Calculated properties

With PBEsol+SOC, we obtain for rock-salt neptunium monophosphide a DOS near EF (about ±0.2 eV) of 2.661 states/eV per atom, a maximum spin magnetic moment on a single atom of 2.854 μ_B and a magnitude of the largest atomic orbital magnetic moment of 3.375 μ_B. In experiments on NpP (Fm-3m), the ordered moment is 2.3 μB (NaCl type, for Np, larger of two moments in 3+3- structure).
Calculations on rhombohedral NiGaSi₂O₆ in R3 (R3 order with 50% unlike pairs) with PBEsol yield a DOS near EF (about ±0.4 eV) of 0.286 states/eV per atom, a spin polarisation near the Fermi level of -62.63 % and a maximum spin magnetic moment on a single atom of 1.462 μ_B.
With optB88-vdW, we obtain for orthorhombic Cs₂ZnSi in Cmcm a volume per atom of 38 Å3/atom.
Calculations on rhombohedral NiCdF₆ in R3̄ (+1% uniaxial strain along [0001]) with r2SCAN (remark: doubtful) yield a direction-averaged hole mass mh (harmonic mean) of 4.139 m_e.
With r2SCAN, we obtain for TiPt3Al5 in Imm2 (+3% uniaxial strain along [100], other dimensions held) a calculated electronic band gap of 0.0 eV.
With GFN1-xTB (tight binding), we obtain for cubic niobium (Nb) in Im3̄m (-3% uniaxial strain along [001]) a strain energy per atom of 4.022 meV/atom and a uniaxial stress σ (positive in tension) of -2.526 GPa.
With M06, we obtain for Ba2SrHgO4 in P2/m a calculated electronic band gap of 3.4 eV.
Calculations on monoclinic potassium thiogallate (KGaS₂) in C2 with PBEsol yield a ΔHf of -1.0 eV/atom.
Calculations on trigonal AgPdAu₂In in P3m1 (on the lattice of CoPdAu2In) with LDA yield a DOS near EF (about ±0.4 eV) of 0.323 states/eV per atom.
Calculations on monoclinic C₆H₄N₂Se in P2₁/c (at 6 GPa) with HSE06+D3(BJ) yield a calculated electronic band gap of 3.8 eV.
Calculations on tetragonal Fe₄Co₅ in I4/mmm with optB88-vdW yield a DOS near EF (about ±0.2 eV) of 0.937 states/eV per atom, a spin polarisation near the Fermi level of -71.77 % and a maximum spin magnetic moment on a single atom of 2.613 μ_B.
With HSE06, we obtain for LiNbO3-type MgTiO3 in R3c (+2% biaxial strain in the (0001) plane) a calculated electronic band gap of 5.1 eV. As measured, unstrained MgTiO3 (R-3) has a band gap of 3.7 eV (298 K).
With r2SCAN, we obtain for cubic VMnFeGa in F4̄3m (+2.4% uniaxial strain along [111]) (remark: doubtful) a DOS near EF (about ±0.2 eV) of 0.720 states/eV per atom, a mean magnitude of the group velocity on the Fermi surface of 2.382 10⁵ m/s, a spin polarisation near the Fermi level of -25.19 %, a maximum spin magnetic moment on a single atom of 3.548 μ_B, an orbital magnetic moment of the most magnetic element of 0.014 μ_B and a strain energy per atom of 5.263 meV/atom.
Calculations on rhombohedral BiY₂FeO₆ in R3 with MACE-MPA-0 (machine-learned potential) (remark: not the ground state) yield a GH of 44.96 GPa, a Young's modulus (Voigt–Reuss–Hill average) of 121.4 GPa, a C11 of 221.4 GPa, a C12 of 128.6 GPa, a C13 of 98.53 GPa and a C33 of 155.8 GPa.
Calculations on monoclinic Hg₂TlAlCl₄ in Cm with AM05 (remark: doubtful: it relaxed to a cell whose proportions differ from the given one's by over 8%) yield a direction-averaged hole mass mh (harmonic mean) of 0.247 m_e.
With PBEsol, we obtain for W2Fe3Si in P63/mmc (spins up-up-down) a total magnetic moment per atom of 0.1 Bohr magnetons per atom.
Calculations on orthorhombic ordered AlAs₀.₅Sb₀.₅ in Aem2 with r2SCAN yield a ρ of 4.000 g cm⁻³, an average distance from each atom to its closest neighbor of 2.517 Å, a lattice parameter along the a axis of 8.401 Å, a lattice constant b of 8.387 Å, a c of 11.81 Å and a mean Al-site bond distance (CN = 4) of 2.569 Å.
Calculations on orthorhombic Y₃Ni₄Ge₄ in Immm with MACE-MPA-0 (machine-learned potential) yield a ΔHf of -0.7 eV/atom.
With PBEsol, we obtain for tetragonal Ca₂AuCu₄As₃ in P4̄m2 (-1.2% biaxial strain in the (001) plane) (remark: doubtful) a strain energy per atom of 1.736 meV/atom.
Calculations on orthorhombic Ag₂GeS₂Te in Cmc2₁ with HSE06 yield a calculated electronic band gap of 1.5 eV.
Calculations on MoCu3 in Pmmn with r2SCAN yield a reflectivity R(λ = 589 nm) of 57.21 %, a refractive index at 589 nm of 3.226, an imaginary refractive index (589 nm) of 3.506, a refractive index at 193 nm of 1.408 and an imaginary refractive index (193 nm) of 1.762.
Calculations on BaGe2As2 in P42mc (+4.5% shear strain between [001] and [100]) with r2SCAN yield a calculated electronic band gap of 0.4 eV.
With r2SCAN, we obtain for monoclinic ordered ZnTe₀.₂₅S₀.₂₅Se₀.₅ in Cm a ρ of 5.161 g cm⁻³, an average distance from each atom to its closest neighbor of 2.415 Å, a lattice parameter along the a axis of 13.24 Å, a lattice constant b of 8.066 Å, a c of 9.613 Å and a lattice angle β of the conventional cell of 133.5 °.
With r²SCAN+SOC, we obtain for Zn2SbTi3O8 in R-3m (+2% biaxial strain in the (10-10) plane, other dimensions held) a DOS near EF (about ±0.4 eV) of 0.385 states/eV per atom.
With MACE-MPA-0 (machine-learned potential), we obtain for tetragonal Ti₅MoRh₄ in P4/mmm a lowest optical phonon frequency at Γ (imaginary shown as negative) of 50.13 cm^-1.
With WC, we obtain for MoCo3Si4 in R3 (remark: doubtful: it includes the strain energy of another functional's geometry) a ΔHf of -0.5 eV/atom.
Calculations on MgHg2ZnSe4 in R3m with PET-OMat-S (machine-learned potential) yield a bulk modulus K of 45 GPa.
Calculations on monoclinic RuFeP₄ in P2/m (-1% biaxial strain in the (001) plane) with rMS-RPBEl yield a volume per atom of 13 Å3/atom.
Calculations on trigonal LaMnSbO₆ in P312 (+2% biaxial strain in the (0001) plane) with HISS yield a calculated electronic band gap of 4.5 eV.
Calculations on tetragonal ordered PbNb₀.₅Ta₀.₅O₃ in P4/mmm with PBEsol+DMFT yield a calculated electronic band gap of 0.0 eV.
With TASK, we obtain for monoclinic Cs₂CdSbH in P2₁/m (remark: doubtful) a direction-averaged hole mass mh (harmonic mean) of 2.838 m_e.
With r2SCAN, we obtain for NbMo7 in P4/mmm (at 10 GPa) a lattice parameter along the a axis of 4.427 Å, a c of 6.278 Å, a ρ of 10.32 g cm⁻³, an average distance from each atom to its closest neighbor of 2.709 Å, a shortest Mo–neighbor distance in the first coordination shell of 2.705 Å and a first-shell Mo bond distance (max.) of 2.722 Å.